Simulation summary

- Mg$_{2}$ZnO$_{3}$ in Immm, at 2 GPa: rigid-ion Morse (force field) volume 9.3 Å³/atom
- K$_{2}$MnCl$_{4}$Br$_{2}$ in I4/mmm: PET-OMat-S (machine-learned potential) lowest zone-centre optic mode frequency (negative when imaginary) -26.89 cm⁻¹
- Y$_{2}$C$_{3}$N$_{6}$ in C2/m: HLE17 (remark: doubtful) direction-averaged hole mass m$_{h}$ (harmonic mean) 1.859 m0
- Li$_{3}$Te$_{2}$ in P$\bar{3}$m1: PET-OMAD-S (machine-learned potential) C11 42.40 GPa, C12 23.21 GPa, C13 20.11 GPa, C33 31.07 GPa, C44 -5.55 GPa
- ZrGaAl$_{2}$ in I4/mmm, at 20 GPa: DFT-PBEsol near-Fermi-level density of states (DOS, window half-width ≈ 0.2 eV) 0.293 states/eV per atom, Fermi velocity averaged over the Fermi surface 6.695 10⁵ m/s
- ordered Mg$_{0.25}$Cd$_{0.5}$Hg$_{0.25}$Te in I$\bar{4}$2m: DFT-r2SCAN (remark: without LO-TO splitting) ω$_{max}$(Γ) 247 cm⁻¹
- ZrIrAl in P6$_{3}$/mmc: DFT-PBEsol (ρλ)_c 10.27 10⁻¹⁶ Ω m²
- Hf$_{2}$Cr$_{3}$Mn in R$\bar{3}$m: DFT-HSE06 B$_{0}$ 219 GPa